Simulation summary

YScInN3 (Imm2) | PBEsol | energy per atom referenced to the C2/m-ordered phase with 71% unlike pairs -13.89 meV atom⁻¹